{"formula": "LiZnIn", "sg": "Pmma", "xc": "DFT (r2SCAN)", "formation energy [eV/atom]": -0.21}
{"formula": "MoTiLi2Si4", "sg": "P4/mmm", "xc": "DFT (r2SCAN)", "formation energy [eV/atom]": -0.29}
{"formula": "CuSi2P3", "sg": "Cc", "xc": "r²SCAN+rVV10", "formation energy [eV/atom]": -0.27}
{"formula": "PbHg3Sr", "sg": "I4mm", "xc": "DFT (r2SCAN)", "formation energy [eV/atom]": -0.31}
{"formula": "NiCaNa3Ge", "sg": "P4/nmm", "xc": "DFT (r2SCAN)", "formation energy [eV/atom]": -0.27}
{"formula": "AgYS2", "sg": "P-3m1", "xc": "r²SCAN+rVV10", "formation energy [eV/atom]": -1.53}
{"formula": "TlPb3SeS3", "sg": "Pm-3m", "xc": "DFT (r2SCAN)", "formation energy [eV/atom]": -0.55}
{"formula": "ScNi4In", "sg": "F-43m", "xc": "DFT (r2SCAN)", "formation energy [eV/atom]": -0.40}
{"formula": "Zr2MgN2I4", "sg": "C2/m", "xc": "r²SCAN+rVV10", "formation energy [eV/atom]": -1.37}
{"formula": "WOCl4", "sg": "P4", "xc": "r²SCAN+D4", "formation energy [eV/atom]": -1.41, "lab value": "WOCl4 (tetragonal, I4): formation enthalpy = -671.1 kJ/mol (298 K)"}
{"formula": "Sn2Ba6C", "sg": "Fm-3m", "xc": "DFT (r2SCAN)", "formation energy [eV/atom]": -0.39}
{"formula": "MgKSb", "sg": "P4/nmm", "xc": "hybrid DFT (HSE06)", "formation energy [eV/atom]": -0.69}
{"formula": "TbAgTe2", "sg": "P-421m", "xc": "DFT (r2SCAN)", "formation energy [eV/atom]": -1.10}
{"formula": "KTe3", "sg": "Pmmn", "xc": "r²SCAN+rVV10", "formation energy [eV/atom]": -0.45}
{"formula": "ZrSe", "sg": "P63/mmc", "xc": "r²SCAN+rVV10", "formation energy [eV/atom]": -1.34}
{"formula": "AlCa3N3", "sg": "P21/c", "xc": "DFT (r2SCAN)", "formation energy [eV/atom]": -1.21}